DFT results

| crystal | system | functional | remark | thermochemical threshold at 0 K [eV] |
|---|---|---|---|---|
| gas-phase dissociative ionization e⁻ + Ni(OH)(acac) → Ni(OH)⁺ + acac + 2 e⁻ | acac: acetylacetonato | ωB97M-V//ωB97X-D3(BJ) | not checked against measurements | 12.49 |
| the gas-phase dissociative ionization e⁻ + PbBr → Pb⁺ + Br + 2 e⁻ | - | r2SCAN-D4//ωB97X-D3(BJ) | not checked against measurements | 10.04 |
| gas-phase dissociative electron attachment e⁻ + Mo(NtBu)(NH2) → Mo(NH2) + NtBu⁻ | - | r2SCAN-D4//ωB97X-D3(BJ) | not checked against measurements; a structure keeps a stray imaginary mode | 4.28 |
| dissociative electron ionisation of an isolated AlClBr$_{2}$ molecule into AlBr$_{2}$⁺, atomic chlorine and 2 outgoing electrons | - | r2SCAN-D4//ωB97X-D3(BJ) | not checked against measurements | 12.47 |
| electron-induced heterolytic cleavage BH(AsH$_{3}$) → B(AsH$_{3}$)⁺ + H⁻ in the gas phase | - | PBE0-D3(BJ)//ωB97X-D3(BJ) | not checked against measurements; a ground state's spin is unsure; a species has a lower, rearranged form; the neutral has a lower form | 10.05 |
| dissociative electron ionisation of an isolated MnH(CO) molecule into MnH⁺, neutral CO and 2 outgoing electrons | - | ωB97M-V//ωB97X-D3(BJ) | not checked against measurements | 7.67 |
| the gas-phase dissociative electron attachment e⁻ + In(MeCp)Me2 → In(MeCp)Me⁻ (rearranged) + CH3 | - | B2GP-PLYP-D3(BJ)//ωB97X-D3(BJ) | not checked against measurements | 0.65 |
| gas-phase dissociative electron attachment e⁻ + SiMe2F(NHSiMe3) → SiMe2(NHSiMe3) + F⁻ | - | PBE0-D3(BJ)//ωB97X-D3(BJ) | not checked against measurements | 3.46 |